crystal & symmetry & case & functional & remark & result \\
\hline
Pt$_{5}$Tl & Cmmm, no. 65 & - & HSE06 & - & frequency of the lowest Γ-point optical mode (negative values denote imaginary frequencies) 66.51 cm-1 \\
GeSi8C & R3m & +1.5% biaxial strain in the (10-10) plane, other dimensions held & r2SCAN & - & near-Fermi-level density of states (DOS, window half-width ≈ 0.2 eV) 0.038 states/eV per atom; E(ε) − E(0) 6.394 meV atom⁻¹; ⟨σ$_{∥}$⟩ (tension positive) 3.601 GPa \\
TeSeO6 & R-3 & - & r2SCAN & without LO-TO splitting & ω$_{max}$(Γ) 794 cm-1 \\
Al$_{3}$As$_{3}$Ga$_{2}$Sb$_{2}$ & Cm, no. 8 & biaxial ε$_{∥}$ = +0.5%, (001) plane & PBEsol & - & V/N 25.2 A^3/atom \\
L21 InMnPd$_{2}$ & - & - & PBEsol & - & formation energy from the elements -0.36 eV atom⁻¹ \\
AgIn$_{2}$LiSe$_{4}$ & I$\bar{4}$, no. 82 & - & PBEsol & doubtful & static ε$_{r}$ 10.8 \\
BaZnGa & P4/nmm & - & PBEsol & - & formation energy from the elements -0.35 eV atom⁻¹ \\
AgAu$_{2}$GeSr & Imm2, no. 44 & - & rVV10 & - & formation energy from the elements -0.44 eV atom⁻¹ \\
CNb$_{3}$ & Cmcm, no. 63 & - & PET-OMat-S (machine-learned potential) & - & bulk elastic modulus 218 GPa \\
BaSe2S & Cc & - & r2SCAN & doubtful: it relaxed to a cell whose proportions differ from the given one's by over 8% & theoretical min. direct gap 2.266 eV \\
Al$_{2}$GaMn$_{2}$Ru & I4mm, no. 107 & - & r2SCAN & doubtful: the cell and its end members may not have kept one structure & alloy formation enthalpy from the P4/mmm parent compounds Mn$_{2}$RuAl$_{3}$ and Mn$_{2}$RuGa$_{3}$ -3.553 meV atom⁻¹ \\
Cd$_{4}$Se$_{5}$Sn & I4/mmm, no. 139 & same cell size and shape as Cd$_{4}$SnS$_{5}$ & r2SCAN & without LO-TO splitting & ω$_{max}$(Γ) 210 cm-1 \\